Within hybrid DFT (HSE06), BaMgOPo (space group P6₃mc) is found to have an a of 4.449 Å, a lattice parameter c of 13.29 Å, a theoretical density of 5.635 g cm⁻³, an average nearest-neighbor distance ⟨dNN⟩ of 2.328 Å, a d_min(O–first shell) of 1.891 Å and a longest O–X distance (X = first-shell neighbor) of 1.891 Å.